formula & case & method & remark & segregation energy from its most stable site in bulk Cu (negative if bound) (most stable site) [eV] \\
\hline
fcc Cu Σ3(112)[1$\bar{1}$0] symmetric tilt GB with Ru solute & 1.6 solute atoms per nm² & RPBE & the same calculation in r2SCAN missed its lab check & -0.03 \\